First-principles data

At the DD-r2SCANH with spin-orbit coupling level, CdAl2Sb2Te [P3m1] shows a lowest direct band-to-band transition energy minus band gap in DD-r2SCANH of 0.00 eV.